First-principles data

Crystal	Symmetry	Case	Functional	Remark	Magnetic moment per atom [μ_B/atom]
Pt<sub>2</sub>PdFe<sub>9</sub>	P4/mmm, #123	-0.5% uniaxial strain along [001]	DFT (PBEsol)	-	2.07
SrMg<sub>2</sub>NiF<sub>8</sub>	P2/m, #10	spins parallel	M05	-	0.17
CaMgCo<sub>2</sub>Si<sub>2</sub>	P-3m1, #164	at 9 GPa	PBEsol+SOC	-	0.07
VSn<sub>2</sub>Se<sub>6</sub>	C2/m, #12	+1% uniaxial strain along [010]	HSE06+D3(BJ)	doubtful: the k-mesh, or the interpolation on it, may be too coarse	0.13
RbMnS<sub>2</sub>	I-4m2, #119	-	DFT (PBEsol)	not the ground state	1.00
Fe<sub>5</sub>Co<sub>2</sub>Pt	R3m, #160	-	r2SCAN meta-GGA	-	2.33
Ce<sub>2</sub>CN<sub>2</sub>O<sub>2</sub>	P-3m1, #164	on the lattice of Sm2CN2O2	OFR2	-	0.29
ScNiO3	R3c	-	r2SCAN meta-GGA	-	0.20